Calculated properties

langasite Ba3Fe3Si2TaO14, neutral native Si interstitial, relative to the pure elements, supercell of 46 atoms by r2SCAN+rVV10 (remark: not the ground state) => defect formation energy -1.5 eV
Y3NiGa3Si2 (yttrium nickel gallium silicide) [P31m], neutral antisite Si on the Ga sublattice, relative to the pure elements, supercell of 27 atoms by PET-OMat-S (machine-learned potential) => defect formation energy 0.4 eV
LiZn2AlO4 (lithium zinc aluminum oxide) [I-42m], neutral antisite Li on the Al sublattice, relative to the pure elements, supercell of 40 atoms by PBEsol => defect formation energy 7.2 eV
Cs4Cu2SbBi [Amm2], neutral Sb vacancy, relative to the pure elements, supercell of 32 atoms by HSE06 (remark: doubtful: it includes the strain energy of another functional's geometry) => defect formation energy 3.4 eV
ZnSb2Te [R3m], neutral H interstitial, 28-atom cell, from the pure elements by LDA (remark: doubtful: it includes the strain energy of another functional's geometry) => defect formation energy 0.9 eV
Nb-V-Ga compound NbV2Ga2 [C2/m], neutral vanadium vacancy, relative to the pure elements, supercell of 30 atoms by PBEsol => defect formation energy 2.5 eV
W5Ta3C3N5 [Pm], neutral N vacancy (site 4 of 5), relative to the pure elements, supercell of 32 atoms by TM (remark: doubtful: it includes the strain energy of another functional's geometry) => defect formation energy 0.7 eV
PdNi5PtGe4 (palladium nickel platinum germanide) [P3m1], neutral Ni vacancy (next to 6 Ge, 4 Ni and 1 Pt), relative to the pure elements, supercell of 33 atoms by HSE06 (remark: doubtful: it includes the strain energy of another functional's geometry) => defect formation energy 0.8 eV
Na2KSbCl6 [R3], neutral Cl vacancy (4-fold site), relative to the pure elements, supercell of 30 atoms by MS0 (remark: doubtful: it includes the strain energy of another functional's geometry) => defect formation energy 2.7 eV
AlB2P2As [P21], neutral B vacancy (next to 4 P), relative to the pure elements, supercell of 48 atoms by LDA (remark: doubtful: it includes the strain energy of another functional's geometry) => defect formation energy 2.0 eV
Ti4CuGaN2 (titanium copper gallium nitride) [P-6m2], neutral Ti vacancy (site 1 of 2), relative to the pure elements, supercell of 32 atoms by PBEsol => defect formation energy 3.8 eV
Mg3CdZn2S6 (magnesium cadmium zinc sulfide) [Cm], neutral antisite Zn on the Mg sublattice (site 3 of 3), relative to the pure elements, supercell of 36 atoms by r2SCAN+D3(BJ)-ATM => defect formation energy 1.4 eV
Ga5As3Sb2 [Cm], neutral F interstitial, relative to the pure elements, supercell of 30 atoms by r2SCAN (remark: doubtful) => defect formation energy -2.1 eV
CaAu6Zn6 [P6/mmm], neutral H interstitial, 39-atom cell, from the pure elements by vdW-DF3-opt1 (remark: doubtful: it includes the strain energy of another functional's geometry) => defect formation energy 0.5 eV
Ga4InNAs4 [Cm], neutral antisite In on the Ga sublattice (site 3 of 4), relative to the pure elements, supercell of 30 atoms by r2SCAN => defect formation energy 0.5 eV
Mg-Sn compound Mg4Sn3 [Immm], neutral antisite Sn on the Mg sublattice (next to 7 Mg and 5 Sn), supercell of 35 atoms, under magnesium-rich conditions by TM (remark: doubtful: it includes the strain energy of another functional's geometry) => defect formation energy 0.5 eV